Calculated properties

BaRu2Sb2 (space group I4/mmm) was studied in PET-OMat-S (machine-learned potential) (remark: without LO-TO splitting), where its maximum zone-center phonon frequency (no LO-TO splitting) equals 230 cm⁻¹.
orthorhombic Sc2TiZn3 (space group Cmmm, #65) was studied in MACE-MPA-0 (machine-learned potential), where its mean atomic volume equals 17.4 Å³ per atom.
Within r2SCAN meta-GGA, Al5N2As3 (space group R3m) (on the lattice of Al5N2P3) is found to have a ⟨d_NN⟩ of 2.081 Å and an average distance from the As site to its 4 nearest neighbors of 2.310 Å.
Within r2SCAN meta-GGA, monoclinic Cd2P3SbSn2 (space group C2, #5) (+3% biaxial strain in the (010) plane) is found to have a strain energy of 11.33 meV/atom and a mean in-plane stress (negative in compression) of 2.122 GPa.